First-principles data

Zr$_2$CuZn$_6$, (0001)-oriented film, about 11 Å thick (on the ordered crystal's own axes), with Hg for the outermost Zn | WC | density of states within about 0.2 eV of the Fermi energy: 0.698 states/eV per atom
Sc3Zn4Si2 [P-62m], (10-10) surface, 22.2 Å film | HSE | density of states within about 0.2 eV of the Fermi energy: 0.271 states/eV per atom
monoclinic NiAu$_2$Zn$_2$ [C2/m] | DFT-LDA | density of states within about 0.2 eV of the Fermi energy: 0.430 states/eV per atom
monoclinic Ge$_5$Te$_6$ [C2/m], (110)-oriented surface, 17.5 Å film | r²SCAN+rVV10+SOC (remark: doubtful: the cells may differ in a second way, such as a distortion that only some of them made, so their differences needn't come from the stated change) | density of states within about 0.2 eV of the Fermi energy: 0.346 states/eV per atom
AgIn4 [I4/mmm], (110) surface, 7.0 Å film | SCAN+rVV10 (remark: doubtful) | density of states within about 0.2 eV of the Fermi energy: 0.411 states/eV per atom
AuGa [Pnma] | GGA-PBEsol | density of states within about 0.2 eV of the Fermi energy: 0.224 states/eV per atom
tetragonal HfTiNbPd [P4mm], (110)-oriented surface, 9.2 Å film | GGA-PBEsol | density of states within about 0.2 eV of the Fermi energy: 1.335 states/eV per atom
monoclinic TiNb$_{10}$ [C2/m], (001)-oriented surface, 12.3 Å film | HSE | density of states within about 0.2 eV of the Fermi energy: 1.046 states/eV per atom
trigonal Ta$_2$Nb [P$\bar{3}$m1], (10$\bar{1}$0)-oriented surface, 8.0 Å film | SCAN | density of states within about 0.2 eV of the Fermi energy: 1.392 states/eV per atom
hexagonal FeCoSi [P$\bar{6}$2m] | r²SCAN+SOC | density of states within about 0.2 eV of the Fermi energy: 0.421 states/eV per atom | largest single-site spin moment (m$_{max}$): 2.533 μB | max. abs. orbital moment on a single atom: 0.057 μB
MoCoGe, (001)-oriented film, about 14 Å thick (on the ordered crystal's own axes) | HISS | density of states within about 0.2 eV of the Fermi energy: 0.469 states/eV per atom
monoclinic Sc$_2$CoSi$_2$ [C2/m], (010)-oriented surface, 3.9 Å film | DFT-LDA | density of states within about 0.2 eV of the Fermi energy: 1.022 states/eV per atom